Calculated properties

r²SCAN run on La-Ir-In compound La8IrIn2 (No. 12) finished: mean Bader basin volume (La) = 29.3 Å³, mean Bader basin volume (Ir) = 34.6 Å³, mean Bader basin volume (In) = 40.4 Å³